Formula  Space group  Case  Functional  Result
Ti2OsPtSb2  I-42d  121Sb Mössbauer spectrum  r²SCAN  Sb isomer shift relative to InSb 2.79 mm/s; signed quadrupole coupling constant (QCC) of Sb 3.18 mm/s; electric field gradient Vzz at Sb -7.25 ×10²¹ V/m²; EFG asymmetry parameter η at the Sb site 0.85
Na2AgZrF8  Cmmm  -  r²SCAN  closest Zr–F contact distance 2.00 Å; closest Ag–F contact distance 2.01 Å; closest Na–F contact distance 2.26 Å
Sc4BiSbSe2  P2/m  -  r²SCAN  elastic constant C44 61.4 GPa; elastic constant C55 60.7 GPa; elastic constant C66 45.4 GPa; elastic constant C15 -17.1 GPa; elastic constant C25 17.6 GPa; elastic constant C35 0.3 GPa
La6Co2Ga  Immm  -  r²SCAN  La 5d PDOS at EF (states/eV/La atom) 0.80; La 4f PDOS at EF (states/eV/La atom) 0.086; Co 3d PDOS at EF (states/eV/Co atom) 0.57; Ga 4s PDOS at EF (states/eV/Ga atom) 0.039; Ga 4p PDOS at EF (states/eV/Ga atom) 0.62
ordered MoTe0.5Se1.5  Pm  -  r2SCAN+rVV10  mean Bader effective charge QB of Mo 0.96 e; mean Bader effective charge QB of Te -0.24 e; mean Bader effective charge QB of Se -0.56 e
C17H26N2O9  P1  -  r2SCAN+rVV10  N 2p electron count per atom (filled states) 3.8; VBM-referenced center of mass of the occupied N 2p partial DOS -4.62 eV
AgPuTiS4  Imma  -  r²SCAN  E_f -1.43 eV atom⁻¹
La2Co7  R-3m  -  r²SCAN  dNN(Co–Co) 2.34 Å; closest La–Co contact distance 2.98 Å
Li4TaN3  Ibca  -  r²SCAN  band gap pressure coefficient 4.7 meV/GPa; computed slope of Eg versus the natural logarithm of volume -0.42 eV; computed volume deformation potential of the minimum direct band gap -0.28 eV; bulk modulus 89.4 GPa
Ca3Ga2Sn2SiO12  I4_1/acd  -  r²SCAN  ΔE(VB1–VB2) 0.00 eV
Bi2CuPaS6  R3  -  r2SCAN+rVV10  E_f -0.83 eV atom⁻¹
RbCuAsCl6  C2  -  r2SCAN+U+rVV10  As 4p electron count per atom (filled states) 2.2; Cl 3p electron count per atom (filled states) 5.5; VBM-referenced center of mass of the occupied Cl 3p partial DOS -2.10 eV
Ca2LaSbO6  R-3  -  r²SCAN  electric field gradient Vzz at O 7.12 ×10²¹ V/m²; EFG asymmetry parameter η at the O site 0.32; magnitude of e²qQ/h at the O site 4.40 MHz; highest pure quadrupole resonance frequency of oxygen 1.30 MHz
Ge7Si25  P1  -  r²SCAN  average atomic basin volume of germanium from Bader analysis 22.9 Å^3; average atomic basin volume of silicon from Bader analysis 20.0 Å^3
CrCoRh2  Pmmm  -  r²SCAN  closest Co–Rh contact distance 2.61 Å; closest Cr–Rh contact distance 2.62 Å
Mg3Rh4Si  I4/mmm  -  r²SCAN  optical dielectric constant (real part, 633 nm) -2.9; ε2 at 633 nm 17